Simulation summary

B3LYP-D4/C-PCM with no outer waters run on [In(C2H4N4)(H2O)5]3+ cation in aqueous media, octahedral, singlet, ligand bound by 1 ring N, protonated at ring N; ligand, in any protonation state: 3-amino-1,2,4-triazole finished: In–N(ring) bond length = 2.168 Å, d_min(In–OH2) = 2.201 Å, length of the longest indium–water bond = 2.222 Å